a vdW heterojunction of 1L CdCl2 on 1L GaSe with antiparallel AbbA-AcB stacking order (stacking listed bottom to top, anions in uppercase, layers strained to a common in-plane lattice constant) was studied in optB86b-vdW (remark: not checked against measurements; sensitive to the choice of valence shells), where its relative energy ΔE referenced to AbbA BaC stacking equals 62.97 meV per unit cell and its interlayer distance between facing atomic planes equals 3.723 Å.
An O atom (bonded to 1 In and 2 Zn; 3.24 Å from the defect) at an O vacancy with one H 4.4 Å away (charge -1; as H on metal; the missing O was bonded to 2 In and 2 Zn; the metals nearest to the vacant site are In at 1.8 Å, In at 2.0 Å, Zn at 2.2 Å, Zn at 3.2 Å and In at 3.5 Å) in amorphous indium-zinc oxide (2:1 In:Zn) was studied in LAK on r2SCAN geometries (remark: such values missed their lab check; a learned potential made the glass; the structure isn't a minimum in HSE06; it may ionize in a larger cell; metals trap two of the electrons, and in HSE06 such forms are almost never as stable as charge +1), where its ¹⁷O quadrupolar coupling constant C_Q equals 4.52 MHz.
Within HSE06, the (V_As–Sn_Ga) defect complex in zincblende GaAs (N↑ − N↓ equivalent to 0 μB at q = 0 and 1 μB at q = -1) (remark: the same atoms are lower as another defect; such barriers missed their lab check, and real ones can be far lower) is found to have a classical barrier to electron trapping by the defect in charge state 0, from configuration-coordinate curves of 0.02 eV and a Marcus barrier for conduction-band electron capture by the 0 charge state of 0.01 eV.
The (C_O–C_O) defect complex in monoclinic ZrO2 (charge +1, spin 1/2, on the O site with 3 Zr at a mean 2.09 Å and the O site with 3 Zr at a mean 2.09 Å, about C1 symmetry, nucleus: C with 1 C at 1.29 Å and 3 Zr at 2.33 to 2.67 Å, part of the defect and with the most spin) was studied in r2SCAN on HSE06 geometries (remark: in a test radical the isotropic part was over 25% off the all-electron value), where its A_iso(¹³C) equals 10.1 MHz and its dipolar ¹³C hyperfine coupling constant T (A∥ = a_iso + 2T) equals 19.5 MHz.
A top Ga atom (originally bonded to 3 N and 2 Cl) carrying 2 tfac (the surface has 2 Cl fewer; tfac = trifluoroacetylacetonate) on (0001) surface of GaN with an Cl : top-Ga ratio of 3 : 4 (surface area of 1.05 nm² per cell) was studied in r2SCAN+rVV10 (remark: a state may be metastable; crowded by its periodic images; the polar slab has an unscreened field), where its Ga Bader charge equals 1.96 e, its Σq_Bader over the ligands equals -1.32 e, its Δz of the Ga atom (positive outward) equals 3.32 Å, its shortest gallium–surface bond length equals 2.35 Å and its CN of Ga to the surface (remaining bonds, excluding ligands) equals 2.
Within LDA, a CuInP2S6-type monolayer of CuInP2Se6 (at +2% biaxial strain, in a form with the mobile ion in the middle plane, moved towards the other metal, on the polar form's lattice) (remark: not checked against measurements) is found to have an E − E_polar of 71.53 meV per 10-atom cell.
gaseous NiH(Me-amd) (Me-amd: N,N'-dimethylacetamidinate) was studied in r2SCAN-D4//ωB97X-D3(BJ) (remark: the singlet is spin-contaminated, so the true gap may be twice this), where its singlet–triplet gap (E_S − E_T) equals 21.7 kJ mol⁻¹.
Within HSE06, Mn on Si's site in 3C-SiC (F-43m) (3C polytype, charge 0, spin 3/2, about Cs symmetry, nucleus: Si with 4 C at 1.85 to 1.89 Å, 3.13 Å from the atom with the most spin) (remark: the isotropic part lacks core polarization) is found to have a smallest-magnitude principal value of the ²⁹Si hyperfine tensor of -11.8 MHz, an intermediate-magnitude principal value of the ²⁹Si hyperfine tensor of -12.3 MHz and a silicon-29 hyperfine interaction along the principal axis of strongest coupling of -15.0 MHz.
Within r2SCAN+rVV10, the band of the bend of SiH bonded to four Mo (the lower in wavenumber of 2 such; one mode per cell) at the reacting site before the step SiH2* → SiH* + H* (earlier: SiH4 dissociates at its bond to H, then the fragment gives H to the face) on pristine Mo(110) (in-plane cell area of 1.1 nm²) (remark: such values missed their lab check in r2SCAN+rVV10) is found to have a harmonic wavenumber of 464 1/cm and a harmonic vibrational frequency upon H-to-D isotopic substitution of 337 1/cm.
Within PBEsol, HfO2 in the monoclinic P21/c phase, anion-codoped with N (1.56% of anion sites) and H (1.56% of anion sites) (unstrained Hf32O62NH supercell) is found to have a mean static relative permittivity at constant strain of 18.2, a lowest eigenvalue of the clamped static dielectric tensor of 15.2, an intermediate principal component of the static permittivity tensor (clamped) of 18.9 and a highest principal static k value at fixed strain of 20.4.
An O atom (neighbours Zn at 1.96 Å (which has 4 O), Zn at 2.13 Å (4 O), In at 2.17 Å (5 O), In at 2.30 Å (4 O); 2.91 Å from the defect) at an O vacancy with one H 2.4 Å away (charge 0; as H on metal; the missing O was bonded to 2 In and 2 Zn; the metals nearest to the vacant site are In at 1.8 Å, In at 2.0 Å, In at 2.5 Å, Zn at 2.5 Å and Zn at 2.8 Å) in amorphous In-Ga-Zn oxide (In:Ga:Zn = 5:1:6) was studied in HSE06 on r2SCAN geometries (remark: a learned potential made the glass; it may ionize in a larger cell; this form is never the stable one in HSE06), where its s contribution to the local spin moment in the PAW sphere equals 0.008 electrons and its n_p↑ − n_p↓ within the atomic PAW sphere equals 0.049 electrons.
the surface reaction SiCH3* + H* → CH4* + Si* at the Si-terminated HfSi(210) facet (axis convention b < c < a) was studied in RPBE//rev-vdW-DF2 (remark: not checked against measurements), where its reaction energy at infinite separation of the adsorbed species equals -0.48 eV.
Within r2SCAN+rVV10, a surface O atom (bonded to 2 Ta, and to Al of the adsorbate; 2.2 Å below the adsorbate-free surface's top heavy atom) beside the adsorbed product of the step O-H* + O-AlMe(OiPr)* → (O)2Al(OiPr)* + CH4 (earlier: AlMe2(OiPr) monomer binds at O-H and loses Me as CH4) on amorphous Ta2O5 with 4.7 OH per nm² (coverage 0.79 per nm²) (remark: one small patch, and a learned potential made the glass; the surface is metastable, as it has a lower form; the product may have lower forms) is found to have a smallest bonded O–Ta distance of 2.05 Å, an O-Ta bond length (max) of 2.07 Å and an O(surface)-Al(adsorbate) bond distance of 1.77 Å.
RuO4 on Si(100)(2×1) with a single NH2 and a single H on each dimer, the NH2 groups aligned on one side of the row (adsorbed without dissociation, 0.85/nm²) was studied in r2SCAN+rVV10 (remark: the gap nearly closes, so it's sensitive to the cell and method; at best metastable, as a reacted form is lower in r2SCAN+rVV10; a bond of the surface opens), where its net QTAIM charge of the adsorbate equals -1.76 e and its adsorption-induced vacuum level shift equals 0.50 eV.
Within r2SCAN, TiO2 (P42/mnm, #136) (rutile-type lattice, shear plane (001), shear direction [010], with relaxation of all other stresses) is found to have a Ti-O bond length (most elongated bond of this type) under a shear strain of 0% of 1.981 Å and a Ti-O bond length (most elongated bond of this type) under a shear strain of 1.4% of 1.981 Å.
Within B3LYP-D4/C-PCM with 12 explicit outer waters, aqueous [Ce(C6H12NO4)(H2O)4]²⁺ (dodecahedral, doublet, ligand bound by 2 alcohol OH, 1 amine N and 1 carboxyl O, protonated at coordinated alcohol O ×2; ligand, in any protonation state: bicinate) is found to have an average Ce–O(carboxyl) bond length of 2.442 Å, a mean bond length from Ce to the ligand's alcohol OH of 2.561 Å, a d_av(Ce–N_amine) of 2.792 Å, a mean bond length ⟨Ce–O_w⟩ of 2.570 Å, a number of H-bonds donated to outer-shell waters of 10 and a number of hydrogen bonds accepted from outer-sphere water molecules of 4.
A freestanding 1.19-nm-thick (110)-oriented thin film of ZrSi2 (Cmcm, #63) (20 atomic planes, both surfaces truncated at the Si plane 0.37 Å above the next Si plane, current in the [1-10] direction at 300 K) was studied in RPBE on rescaled r2SCAN geometries (remark: not checked against measurements), where its width-normalized ballistic conductance at ΔE_F = -0.2 eV equals 3.53 G₀/nm, its width-normalized ballistic conductance at ΔE_F = -0.1 eV equals 3.21 G₀/nm, its width-normalized ballistic conductance at ΔE_F = +0.1 eV equals 3.88 G₀/nm and its width-normalized ballistic conductance at ΔE_F = +0.2 eV equals 3.70 G₀/nm.
gaseous AlC10H17N2, the monomer of Al2(C9H14N2)2(Me)2 (C9H14N2 has SMILES CC(C)(C)[N-]Cc1ccc[n-]1) (from the crystal structure (C2/c, Z = 4, primitive cell)) was studied in rev-vdW-DF2, where its dipole moment μ equals 3.29 D.
A Bi_Se center in cadmoselite (CdSe) was studied in DD-RSH-CAM (remark: this method missed its lab check on levels), where its zero-phonon line energy E_ZPL for capture of a hole by the defect with charge -1 equals 1.35 eV, its relaxation energy E_rel (hole capture, initial charge -1) equals 0.35 eV, its ⟨ħω⟩ (h⁺ capture, initial q = -1) equals 17 meV, its lower bound on the Huang–Rhys factor S for hole capture in charge state -1 equals 20.0, its ΔE_b (classical, nonradiative hole capture, q = -1) equals 0.73 eV and its E_em (radiative h⁺ capture, initial charge -1) equals 1.01 eV.
Within optB88-vdW//rev-vdW-DF2, RuCl2(CO)3 on CH3-covered, Al-terminated RuAl(100) (CH3 coverage 5.6 nm⁻²) (in-plane cell area 1.07 nm²) (remark: the same calculation in rev-vdW-DF2 missed its lab check on clean surfaces; the layer rearranges into a higher form than its reference, and a lower one may exist) is found to have an adsorbate binding energy (negative = attractive) of -2.93 eV.
B impurity in the Σ27 (115)/[1-10] symmetrical tilt grain boundary of fcc Cu (areal solute density 1/1.00 nm⁻²) was studied in RPBE (remark: the same calculation in r2SCAN missed its lab check), where its segregation energy from interstitial solution in bulk copper to the energetically most favourable site (negative if bound) equals -0.83 eV.
Within HSE06 on r2SCAN geometries, a Zn atom (bonded to 4 O; 2.09 Å from the defect) at an O vacancy (charge +2; the missing O was bonded to 3 In and 1 Zn; nearest metals Zn at 2.1 Å, In at 2.3 Å, In at 2.4 Å, In at 2.6 Å and Ga at 3.8 Å) in In-Ga-Zn oxide (amorphous, 3:1:1 metal atomic ratio) (remark: such values missed their lab check; a learned potential made the glass) is found to have a ⁶⁷Zn quadrupolar coupling constant C_Q of -29.7 MHz.
Cr diffusion via vacancies in TiB2 (P6/mmm, #191) (on the Ti sublattice, in a pair with one Ti vacancy) was studied in RPBE on r2SCAN geometries (remark: not checked against measurements; activation energies built on it missed their lab check), where its E_m in the (001) plane equals 5.51 eV, its upper limit on the migration energy for diffusion in all three dimensions equals 8.41 eV and its maximum saddle-point energy of the dopant-moving jumps, with the lowest dopant–vacancy pair as zero equals 4.83 eV.
Within r2SCAN, an O atom (bonded to 2 Ga and 1 Zn; 2.19 Å from the defect) at an O vacancy (charge 0; the missing O was bonded to 3 Ga and 1 Zn; nearest metals Ga at 1.4 Å, Ga at 1.8 Å, Zn at 2.6 Å, Ga at 2.8 Å and Ga at 3.5 Å) in amorphous gallium-zinc oxide (5:1 Ga:Zn) (remark: such values missed their lab check; a learned potential made the glass; includes a lasting rearrangement of the glass) is found to have a ¹⁷O quadrupolar coupling constant C_Q of 5.55 MHz and a η_Q of 0.35.
Within r2SCAN+rVV10, the reaction Nb-O + H2S → Nb-SH + H-O of one molecule with one Nb-O bond in Nb2O5 in the amorphous state (averaged over 3 representative bonds) (remark: this method missed its lab check on reaction energies; a learned potential made the glass; the search is unsure in glasses with a metal; many such bonds gave no path; at some sites the attacked bond doesn't fully break) is found to have a reaction energy relative to the gas-phase molecule and the pristine glass (negative = exothermic) of 0.49 eV.
Within PBEsol, a 5-atom Ni cluster on monolayer 1T-PtSe2 (lowest form found, unreacted with the surface) (remark: the same calculation in r2SCAN+rVV10 missed its lab check; rests on an intact structure that is metastable against reacting with the surface; a cluster changed between flat and heaped in this method; the heaped form may be barely stable, or a saddle; the flat form isn't level) is found to have a −E_form per atom of the adsorbed cluster, relative to isolated adatoms (positive = stable) of 0.26 eV, an adatom detachment energy (one atom, final state an isolated adatom) of 0.61 eV, a per-atom energy with the bulk metal as zero of 1.63 eV, an average binding energy per atom of the supported cluster, free-atom reference (positive = bound) of 3.83 eV and a fragmentation energy into adsorbed clusters of 3 and 2 atoms of 0.91 eV.
Within PW6B95-D3(BJ)//ωB97X-D3(BJ), the gas-phase abstraction ScCp2Cl + SiH3 → ScCp2 + SiH3Cl (remark: the same calculation in ωB97M-V missed its lab check on activation energies; the saddle lies below the separated products) is found to have an activation enthalpy ΔH‡ at 298 K for the doublet pathway from isolated reactants of -37.1 kJ mol⁻¹.
Within r2SCAN, an O atom (neighbours Ga at 1.84 Å (which has 3 O), Ga at 2.11 Å (4 O), Ga at 2.16 Å (6 O), Ga at 2.19 Å (5 O); 2.23 Å from the defect) at an O vacancy holding one H (charge -1; as H on metal; the missing O was bonded to 1 In and 3 Ga; nearest metals Ga at 1.8 Å, Ga at 2.0 Å, In at 2.5 Å, Ga at 2.5 Å and Ga at 3.1 Å) in In-Ga-Zn oxide (amorphous, 1:4:1 metal atomic ratio) (remark: such values missed their lab check; a learned potential made the glass; metals trap two of the electrons, and in HSE06 such forms are almost never as stable as charge +1; the sign means little, as η is near 1) is found to have a ¹⁷O quadrupolar coupling constant C_Q of -2.31 MHz and a η_Q of 0.91.
Within HISS, Au on C's site in C (Fd-3m) (net spin 2 μB at charge -1 and 1 μB at charge -2) (remark: such barriers missed their lab check, and real ones can be far lower) is found to have a Marcus barrier for conduction-band electron capture by the -1 charge state of 0.92 eV.
The etch step (*Ge)2(*GeH)Ge(OH) + HBr(g) → (*Ge)2GeBr(OH) + *GeH2 (HBr breaking the Ge-Ge dimer bond) on (100) face of germanium in the 2×1 reconstruction, with each dimer passivated by one OH and one H and OH confined to one side of the row (reactive Ge, pre-reaction bond lengths O 1.80, Ge 2.44, Ge 2.45, Ge 2.51 Å, 2.51 Å bond broken, 1.28 nm² supercell) was studied in r2SCAN+rVV10 (remark: not checked against measurements; a proton is already shared or passed in the adsorbed state), where its E_ads = E(surface + reactant) − E(surface) − E(reactant) equals -0.97 eV.
Within HISS, Ga-vacancy defect near the interface of a pseudomorphically strained In0.5Ga0.5As epilayer on InP(001) (8.1 Å from the interface 1 plane, in In0.5Ga0.5As, coordinated to 4 As) (remark: one site in one model; the defect moves or rebonds away from this site; a broken-symmetry spin state; the same calculation in HSE06 missed its lab check) is found to have an effective correlation energy U (negative for negative-U behavior), charge state -1 of -0.18 eV.
gaseous SbMe2(NHtBu) (name: (tert-butylamido)dimethylantimony) was studied in ωB97M-V//ωB97X-D3(BJ), where its N 2p contribution to the hole orbital after ionisation without geometry relaxation equals 71 %, its C 2p contribution to the hole orbital after ionisation without geometry relaxation equals 15 %, its Sb 5p contribution to the hole orbital after ionisation without geometry relaxation equals 4 % and its r.m.s. radius of the orbital that loses an electron on vertical ionisation equals 1.7 Å.